{"formula": "tetragonal silver tetrafluoroaurate", "sg": "I4/mcm", "xc": "vdW-DF3-opt2", "net magnetic moment μ [μB/atom]": 0.0}
{"formula": "hexagonal caesium lithium sulphate", "sg": "P6_3", "xc": "DD-r²SCANH with spin-orbit coupling", "DD-r²SCANH E_g(min. direct) − E_g(fundamental) [eV]": 0.02}
{"formula": "PtRh2O4", "sg": "P2/m", "xc": "r²SCAN+rVV10", "average volume per atom [Å3/atom]": 11}
{"formula": "tetragonal strontium sulphate", "sg": "I4_1/a", "xc": "r2SCAN", "E_form [eV atom⁻¹]": -2.4, "observed": "SrSO4 (Pnma): formation enthalpy = -1453.1 kJ/mol, or -2.5101 eV/atom (298 K)"}
{"formula": "orthorhombic NaW2O6", "sg": "Immm", "xc": "r²SCAN+U", "ρ_calc [g/cm^3]": 7.28, "energy above the convex hull of competing phases [meV/atom]": -2, "Fermi-level density of states [per eV per atom]": 0.16}
{"formula": "Li3Zn", "sg": "Fm-3m", "xc": "PBE", "net magnetic moment μ [μB/atom]": 0.0}
{"formula": "hexagonal zinc tungsten oxide", "sg": "P6_422", "xc": "PBE", "net magnetic moment μ [μB/atom]": 0.0}
{"formula": "orthorhombic FeGe2Se5", "sg": "C222_1", "xc": "r2SCAN", "maximum local moment m_max [Bohr magnetons]": 3.25, "μ_0M_s [T]": 0.00, "lowest energy among non-FM spin configurations, referenced to FM [meV per magnetic atom]": -177}
{"formula": "rhombohedral BaFe(SO4)2", "sg": "R-3", "xc": "PBEsol+U+V", "d character of the VBM (PBEsol+U+V) [%]": 12, "mean Hubbard parameter U from linear-response calculations [eV]": 7.88, "average intersite interaction V with the ligands from linear-response theory [eV]": 1.23}
{"formula": "rhombohedral germanium(II) iodide", "sg": "R-3m", "xc": "r²SCAN+D4", "calculated band gap of the free-standing monolayer [eV]": 2.43}
{"formula": "monoclinic sodium hexahydroaluminate", "sg": "P2_1/c", "xc": "HSE06", "calculated energy gap [eV]": 4.0}
{"formula": "rhombohedral NaOsF6", "sg": "R-3", "xc": "r²SCAN+rVV10", "ρ_calc [g/cm^3]": 4.93, "energy above the convex hull of competing phases [meV/atom]": -155, "cohesive energy per atom [eV atom⁻¹]": 4.24}
{"formula": "VMnRh2", "sg": "Fm-3m", "xc": "r2SCAN", "maximum local moment m_max [Bohr magnetons]": 3.87, "μ_0M_s [T]": 1.23, "absolute DOS spin polarization at E_F [%]": 67, "lowest energy among non-FM spin configurations, referenced to FM [meV per magnetic atom]": 5}
{"formula": "spinel CaMn2O4", "sg": "I4_1/amd", "xc": "r²SCAN+U", "E_form [eV atom⁻¹]": -2.4}
{"formula": "KPt3Si", "sg": "Cmcm", "xc": "r2SCAN", "average volume per atom [Å3/atom]": 25}
{"formula": "hexagonal Na4CrSe2Br3", "sg": "P6_3/mmc", "xc": "r²SCAN+rVV10", "average volume per atom [Å3/atom]": 23}